With r2SCAN+rVV10, we obtain for a single ruthenium adatom on Mo(110) whose surface layer is a quarter Cu (remark: the added element's arrangement is assumed) a distance to the nearest Mo atom (at the easiest hop's saddle) of 2.21 Å, a height above the clean surface's outermost atom (at the easiest hop's saddle) of 1.73 Å, a Bader charge (at the easiest hop's saddle) of -0.44 e and a magnitude of its Hirshfeld spin moment (at the easiest hop's saddle) of 0.24 μB.